CaSe3 in Pmm2; r2SCAN (remark: doubtful); DOS near E_F (about ±0.2 eV) 0.158 states/eV per atom